Formula & System & Method & Remark & Result \\
\hline
amorphous InGaZnO4 generated with a cooling rate of 3 K/ps & O atom (bonded to 1 In and 2 Ga; 3.08 Å from the defect) at an O vacancy holding one H (charge -1; as H on metal; the missing O was bonded to 3 In; nearest metals In at 1.6 Å, In at 2.1 Å, In at 2.2 Å, Ga at 2.9 Å and Ga at 3.5 Å) & LAK on r²SCAN geometries & such values missed their lab check; a learned potential made the glass; metals trap two of the electrons, and in HSE06 such forms are almost never as stable as charge +1 & ¹⁷O quadrupolar coupling constant C_Q 2.09 MHz \\
bis(1-dimethylamino-2-methyl-2-propoxo)tin adsorbed on α-cristobalite SiO2(101) with 4.9 single silanols per nm² & intact molecule, surface coverage 0.61 nm^-2 & HSE06-D3//r²SCAN+rVV10 & the same calculation in r2SCAN+rVV10 missed its lab check; partly dissociated, with a bond stretched by over 18% & adsorption energy E_ads (negative = exothermic) -1.57 eV \\